Computed values

HSE06 on r²SCAN+rVV10 geometries predicts that lanthanum-doped HfO2 in the polar Pca2_1 phase, La on 6.25% of cation sites with compensating V_O on 1.56% of O sites ((111) film, +2% biaxial strain, one Hf30La2O63 SQS, lowest-barrier unconstrained switching path found, 32 f.u.) has a computed Eg (at the transition state) of 5.01 eV.